Crystal	Symmetry	Functional	Remark	E_form [eV per atom]
Ti2Al3	R-3m	DFT (PBE)	doubtful: it includes the strain energy of another functional's geometry	-0.2